(21-30)-oriented B4 MgO surface by r2SCAN => specific surface energy 1.57 J m-2; vs measured: MgO (Fm-3m): mean surface energy 1 J/m² (298 K, in vacuum or inert gas)
CaLa2TiO6 in P21/c, (111) surface by r2SCAN => specific surface energy 0.99 J m-2
WRh3 in P63/mmc, (10-10) surface by r2SCAN => specific surface energy 2.60 J m-2
(0001)-oriented hexagonal Hf2GaC surface in P6_3/mmc, No. 194 by r2SCAN+rVV10 => specific surface energy 2.34 J m-2
(110)-oriented orthorhombic ZnSnN2 surface in Pna2_1, No. 33 by r2SCAN (remark: may be polar) => specific surface energy 1.60 J m-2
(112)-oriented triclinic KC2O2N5 surface in P-1, No. 2 by r2SCAN (remark: perhaps lowered by a distortion) => specific surface energy 0.19 J m-2
SrZn2Ge2 in I4/mmm, (114) surface by r2SCAN => specific surface energy 0.71 J m-2
(010)-oriented triclinic Ag2HgGeTe3S surface in P1, No. 1 by r2SCAN => specific surface energy 0.23 J m-2
(0001)-oriented rhombohedral Sc2Te3 surface in R-3c, No. 167 by r2SCAN => specific surface energy 0.04 J m-2
(331)-oriented cubic Pd7Au surface in Fm-3m, No. 225 by r2SCAN => specific surface energy 1.67 J m-2
Ag2Ga2Te3Se in C2, (101) surface by r2SCAN => specific surface energy 0.31 J m-2
(0001)-oriented trigonal LiSn2Te3 surface in P-3m1, No. 164 by r2SCAN+rVV10 => specific surface energy 0.39 J m-2
chalcopyrite AgGaS2 in I-42d, (110) surface by r2SCAN => specific surface energy 0.46 J m-2
(100)-oriented cubic Fe2TiIn surface in Fm-3m, No. 225 by r2SCAN => specific surface energy 1.41 J m-2
Ti2MoIr in Fm-3m, (111) surface by r2SCAN => specific surface energy 2.91 J m-2
(001)-oriented orthorhombic Ti4SiC2 surface in Cmcm, No. 63 by r2SCAN => specific surface energy 2.31 J m-2